Calculated properties

We ran transition-state theory on r2SCAN+rVV10 on the reaction O-H* + Ru(EtCp)(dmpd) → O-Ru(EtCp)* + Hdmpd (Ru(EtCp)(dmpd) = (2,4-dimethylpentadienyl)(ethylcyclopentadienyl)ruthenium) on methyl-functionalized amorphous SiO$_{2}$ (model of SiOCH) with 2.8 Si-CH$_{3}$/nm² and 1.4 OH/nm² (1.45 nm² supercell, gas pressure 10 Pa) (remark: this method missed its lab check on sticking probabilities; one patch of a glass that a learned potential made; the saddle may be that of another motion; the slab may have a lower form) and found that its Arrhenius activation energy of the reaction from the adsorbed state (250 °C) is 1.35 eV, its log10 of the prefactor of the reaction from the adsorbed state in s⁻¹ (250 °C) is 13.0, its log10 of the rate constant of the reaction from the adsorbed state in s⁻¹ (250 °C) is 0.0, its log10 of the reverse rate constant in s⁻¹ (250 °C) is 3.8 and its log10 of the forward rate per site in s⁻¹, ignoring the reverse reaction (250 °C) is -6.0.

When the reaction N-H* + HfCp2Me2 → N-Hf(C5H5)2Me* + CH4 (HfCp2Me2 = bis(cyclopentadienyl)dimethylhafnium) at a full inhibitor layer of acetic acid (bound by AcOH + NH2* → C2H3O2* + NH3; 4.3 per nm²) on non-crystalline Si$_{3}$N$_{4}$ with 4.3 surface NH$_{2}$ and 4.3 surface NH per square nanometer (1.16 nm² supercell, gas pressure 10 Pa) is calculated with transition-state theory on r2SCAN+rVV10 (remark: not checked against measurements; from a constrained structure, not a true saddle; its edge-sharing tetrahedra may be unusually reactive; one patch of a glass that a learned potential made; the slab has a lower form; with estimated vibrations), the Arrhenius activation energy of the reaction from the adsorbed state (250 °C) is 1.80 eV, the log10 of the prefactor of the reaction from the adsorbed state in s⁻¹ (250 °C) is 10.9, the log10 of the rate constant of the reaction from the adsorbed state in s⁻¹ (250 °C) is -6.4, the log10 of the reverse rate constant in s⁻¹ (250 °C) is 8.2 and the log10 of the reaction probability per collision (250 °C) is -17.1.

When the reaction HfCpCl3 → C5H4Cl3Hf* + H* (by C-H scission; HfCpCl3 = trichloro(cyclopentadienyl)hafnium) at a full inhibitor layer of aniline (bound by aniline → C6H6N* + ½ H2; 2.0 per nm²) on pristine W(110) (1.48 nm² supercell, gas pressure 10 Pa) is calculated with transition-state theory on optB88-vdW//r2SCAN+rVV10 (remark: not checked against measurements; with estimated vibrations), the Arrhenius activation energy of the reaction from the adsorbed state (250 °C) is 0.51 eV, the log10 of the rate constant of the reaction from the adsorbed state in s⁻¹ (250 °C) is 8.2, the log10 of the reverse rate constant in s⁻¹ (250 °C) is 9.2 and the log10 of the reaction probability per collision (250 °C) is -3.3.